DFT results

[DFT (PBEsol)] ordered CdSn2S1.5Se1.5 (P2/m): mean distance from Cd to its 6 nearest neighbours = 2.794 Å
[DFT (PBEsol)] Mg2Cd2SnSiO8 (Imm2): mean distance from Cd to its 6 nearest neighbours = 2.265 Å
[DFT (PBE)] CdPb3Sn2S6 (Pm): mean distance from Cd to its 6 nearest neighbours = 2.840 Å
[DFT (PBE)] Cd5ZnO6 (C2/m): mean distance from Cd to its 6 nearest neighbours = 2.370 Å
[DFT (PBEsol)] SrHfCd4Sb4 (P2/m): mean distance from Cd to its 6 nearest neighbours = 3.018 Å
[DFT (PBE)] MnCdV2O7 (C2): mean distance from Cd to its 6 nearest neighbours = 2.388 Å
[DFT (PBEsol)] thortveitite-type cadmium pyrovanadate: mean distance from Cd to its 6 nearest neighbours = 2.296 Å
[DFT-LDA] CaCdSi2O6 (C2/c): mean distance from Cd to its 6 nearest neighbours = 2.244 Å